Q: What does TASK give for interstitial H near the Si(001)/HfO2 interface (0.5 Å into the Si from interface 2, the lower (001) face of Si against HfO2, bonded to 1 O at charge +1, bonded to 2 Hf at charge -1) (remark: one site in one model; its depth differs with its charge; the same calculation in HSE06 missed its lab check)?
A: The thermodynamic charge-state transition energy (+1/-1) from the top of the silicon valence band is 0.75 eV.

Q: What does PBEsol on HSE06 geometries give for W incorporated on the In sublattice (WIn) in indium gallium zinc oxide InGaZnO4 (space group P2/m) (Ga and Zn ordered in rows, charge +2, spin 1/2, on the In site with 6 O at a mean 2.19 Å, about Ci symmetry, nucleus: Ga with 5 O at 1.86 to 2.11 Å, 3.64 Å from the atom with the most spin, mean of 2 alike) (remark: sensitive to the k-mesh; the isotropic part lacks core polarization)?
A: The isotropic hf interaction constant a of ⁶⁹Ga is 23.0 MHz and the axial hyperfine coupling constant b of ⁶⁹Ga (with A∥ = a + 2b) is 1.35 MHz.